At the r2SCAN+rVV10 level, VNi8 (I4/mmm) shows a formation energy per atom of -0.1 eV per atom.